r2SCAN meta-GGA run on Si at the Σ11 (332)[1-10] symmetric tilt grain boundary in fcc Al, substituting for Al 1.7 Å from the boundary plane, one solute atom per 1.12 nm² (remark: this method missed its lab check) finished: segregation energy relative to a substitutional site in bulk Al (negative = favorable segregation) = -0.05 eV